Computed values

1. PbPdO2 (Pccm): r2SCAN+rVV10 formation energy from the elements -0.94 eV/atom